DFT results

Task: estimate the r²SCAN+rVV10 result for SiMe4 adsorbed on fluorinated anatase TiO2(101), with 5.2 terminal F and 5.2 bridging F per nm² (coverage 0.86 per nm², intact).
Answer: shortest adsorbate-surface H(ads)···F(surf) contact (non-bonded) 2.52 Å